Computed values

r²SCAN+rVV10 predicts that trigonal Mn₂IrTe₆ [P3̄1m] has an average Bader charge of Mn of 0.83 e, an average Bader charge of Ir of -0.33 e and an average Bader charge of Te of -0.22 e.

DFT-r2SCAN predicts that monoclinic Sr₂MgSn₂ [C2/m] has a reflectance (λ = 450 nm) of 52 %, a reflectance (λ = 550 nm) of 52 %, a reflectance (λ = 633 nm) of 48 % and a reflectance (λ = 650 nm) of 48 %.

DFT-r2SCAN predicts that CrB-type ThIr has an elastic modulus c11 of 222 GPa, an elastic modulus c12 of 91.0 GPa, an elastic modulus c13 of 144 GPa, an elastic modulus c22 of 163 GPa, an elastic modulus c23 of 115 GPa and an elastic modulus c33 of 204 GPa.

r²SCAN+U predicts that triclinic CaNi₂(P₂O₇)₂ [P1] has an enthalpy of formation of -2.21 eV atom⁻¹.